Computed values

crystal, symmetry, system, theory, remark, result
MoReS₃Se, No. 156, at p = 4 GPa, r²SCAN, -, electron spin polarization in an energy window around EF 41.62 %; maximum atom-resolved spin moment 0.680 μB
SrCa₂Te₃, No. 164, -, PET-OMat-S (machine-learned potential), -, mean atomic volume 34 Å³ per atom
ScSiO, R-3m, -, MACE-MPA-0 (machine-learned potential), -, mean atomic volume 15 Å³ per atom
ZrGeO₄, No. 125, biaxially strained by +1% in the (001) plane, DSH, -, calculated energy gap 6.5 eV
K₅HBr₄, No. 166, -, GGA-PBEsol, -, ΔEf -1.5 eV/atom
Ca₂AgBiS₄, No. 10, -, r²SCAN, doubtful, me* 0.35 m_0
FeCu₂, No. 11, fixed FeIr₂ cell, GGA-PBEsol, -, ⟨dNN⟩ 2.618 Å; average Cu-site bond length (12 nearest neighbors) 2.650 Å
Li3Y3Pd2PtSi3, Imm2, -, r²SCAN, doubtful, me* 0.74 m_0